DFT results

Calculations on Ca₂O₄V (space group I4̄2d) with r2SCAN+U shifted to the HSE06 gap yield a direct-transition absorption onset at α = 1 × 10⁴ cm⁻¹ of 3.76 eV, a calculated absorption onset energy minus bandgap of 0.92 eV, a direct-transition absorption onset at α = 10 × 10⁴ cm⁻¹ of 4.89 eV, a direct optical absorption coefficient α at λ = 589 nm of 0.00 per μm and an ideal solar cell efficiency η (thickness L = 0.5 μm, direct absorption) of 1.0 %. With r2SCAN shifted to the HSE06 gap, we obtain for CdEuH₆Ru (space group F4̄3m) a long-wavelength limit of the optical refractive index n_∞ of 2.62, a high-frequency relative permittivity of 6.86, a refractive index at 589 nm of 3.13, a direct-transition absorption onset at α = 1 × 10⁴ cm⁻¹ of 1.77 eV, a calculated absorption onset energy minus bandgap of 0.02 eV and a direct-transition absorption onset at α = 10 × 10⁴ cm⁻¹ of 1.98 eV.